Simulation summary

Formula  Symmetry  Case  Theory  Remark  Result
RhCo3C  Pm-3m  at the lattice parameters of RhCo3N  LDA  -  net moment 0.87 μB/atom
trimanganese silicide (Mn3Si)  Pm-3n  at the lattice parameters of Mo3Si  OFR2  -  net moment 2.52 μB/atom
Nb2Mn  I4/mmm  -  r2SCAN  -  bulk modulus 209 GPa
BaNbSbO6  P312  -  r2SCAN  -  hole mass (harmonic mean over directions) 1.994 m_e; median energy of the optical transitions 8.744 eV
GeGaBiSe  P3m1  -  SCAN  -  computed smallest direct gap 0.363 eV
Ti3Pd5  P4/mmm  -  optB88-vdW  -  density of states within about 0.2 eV of the Fermi level 0.700 states/eV per atom
gadolinium vanadate (GdVO4)  P2/c  at the lattice parameters of GdTaO4  r2SCAN  -  largest spin moment on one atom 6.752 μB
Ca4RuO6  R-3c  uniaxially strained by -2.4% along [0001]  PBEsol  -  net moment 0.18 μB/atom
CuNbO3  C2/m  +1.5% uniaxial strain along [100]  r2SCAN  -  energy relative to the unstrained cell 0.561 meV/atom; uniaxial stress, positive in tension 1.117 GPa
SnPt2S3Se3  P3m1  -  r²SCAN+D3(BJ)  -  hole mass (harmonic mean over directions) 1.105 m_e
Mn2Co3NiAu2N  Fmm2  -1.5% biaxial strain in the (001) plane  r2SCAN  -  volume 12.1 Å³/atom
KCaHgSb  P-43m  on the lattice of KBaHgSb  PBEsol  -  mean electron mass 0.46 m_e
Sr4RhAg3  R-3m  -  LDA  -  density of states within about 0.2 eV of the Fermi level 0.513 states/eV per atom
D0a MoNi3  -  ε_biax = +0.8% in the (001) plane  MS0  -  computed band gap 0.00 eV
iron(III) telluride (Fe2Te3)  R-3  -  MACE-MPA-0 (machine-learned potential)  without LO-TO splitting  top optical phonon 202 cm-1
BaMg2Au2  I4/mmm  -  r2SCAN  -  density of states within about 0.2 eV of the Fermi level 0.440 states/eV per atom